First-principles data

Q: What does r²SCAN give for RbYO2 (space group R-3m, #166) (at 600 K)?
A: The a-axis lattice thermal conductivity of a single 100 nm grain is 3.6 W/(m K), the phonon thermal conductivity in the b direction inside one 100 nm grain is 3.6 W/(m K) and the κL along c in a single 100 nm grain is 1.7 W/(m K).

Task: estimate the r²SCAN result for ZrPN3 (space group C2/c, #15) (at 300 K).
Answer: a-axis lattice thermal conductivity of a single 100 nm grain 4.1 W/(m K), phonon thermal conductivity in the b direction inside one 100 nm grain 3.8 W/(m K) and κL along c in a single 100 nm grain 7.6 W/(m K)